DFT results

At the r2SCAN meta-GGA level, an intermetallic OsGa(210) slab in Pm-3m shows an E_surf of 2.02 J m⁻².
At the r2SCAN meta-GGA level, an intermetallic Rh2Cu(10-10) slab in P-3m1 shows an E_surf of 2.34 J m⁻².